compound	space group	case	method	r2SCAN E_ads(N2, molecular) [eV]
FeCo6Ga5	Cmmm	(010) surface	r2SCAN	-0.44
BSe3Y4(01-15) slab	R-3m, no. 166	-	r2SCAN	-2.00
GaMo2(01-11) slab	P-3m1, no. 164	-	r2SCAN	-0.94
GePrSn(010) slab	Cmcm, no. 63	-	r2SCAN	-0.64